| formula | symmetry | system | functional | remark | result |
|---|---|---|---|---|---|
| β-silicon nitride | - | silver interstitial defect (Ag_i), total spin moment of 1 μB in the 0 charge state and 0 μB in the -1 charge state | r2SCAN | such energies were too low in their lab check | E_em for electron capture at q = 0 (vertical, if radiative) 0.24 eV; vertical electron photoionization energy of the defect in charge state -1 1.94 eV; E_em^vert (h⁺ capture, initial q = -1) 3.05 eV; vertical photoionization energy for hole emission from charge state 0 4.75 eV |
| α-quartz SiO2 | P3221 | Pt on Si's site, net spin 1 μB at charge -1 and 0 μB at charge -2, in a metastable form at charge -2 | HISS | such values missed their lab check | E_em for electron capture at q = -1 (vertical, if radiative) 1.67 eV; vertical electron photoionization energy of the defect in charge state -2 3.90 eV; E_em^vert (h⁺ capture, initial q = -2) 5.07 eV; vertical photoionization energy for hole emission from charge state -1 7.31 eV |
| monoclinic hafnia | - | carbon on the oxygen site (C_O), 3-fold Hf-coordinated O site, mean distance 2.08 Å, total magnetic moment 0 μB for q = +4 and 1 μB for q = +3, metastable configuration for q = +3 | r2SCAN | it has rearranged away from the named sites; the host also self-traps holes; such energies were too low in their lab check | E_em^vert (h⁺ capture, initial q = +3) 0.71 eV; vertical photoionization energy for hole emission from charge state +4 3.19 eV |
| diamond cubic silicon | - | cadmium interstitial defect (Cd_i), total spin moment of 0 μB in the +2 charge state and 1 μB in the +1 charge state | DD-r2SCAN | one charge is never the lowest (negative U); such values missed their lab check | E_em for electron capture at q = +2 (vertical, if radiative) 0.60 eV; vertical electron photoionization energy of the defect in charge state +1 0.62 eV; E_em^vert (h⁺ capture, initial q = +1) 0.53 eV; vertical photoionization energy for hole emission from charge state +2 0.55 eV |
| 4H-silicon carbide | P6_3mc, No. 186 | palladium on the silicon site (Pd_Si), h configuration on the Si sublattice, M(q = +2) = 0 μ_B, M(q = +1) = 1 μ_B | DD-r2SCAN | such values missed their lab check | E_em for electron capture at q = +2 (vertical, if radiative) 2.75 eV; vertical electron photoionization energy of the defect in charge state +1 3.31 eV; E_em^vert (h⁺ capture, initial q = +1) 0.20 eV; vertical photoionization energy for hole emission from charge state +2 0.75 eV |